Calculated properties

dication [Zr(C₇H₄O₃)(H₂O)₆]²⁺ in water, square antiprismatic, singlet, ligand bound by 1 carboxyl O and 1 phenolic O; ligand, in any protonation state: salicylate by ωB97M-V/SMD//B3LYP-D4 with no outer waters => WBO for the Zr–phenolic O bond of the ligand 0.79, Zr–O(carboxy) WBI 0.61, Zr–Ow Wiberg bond index (min) 0.30, highest WBI among the Zr–H2O bonds 0.39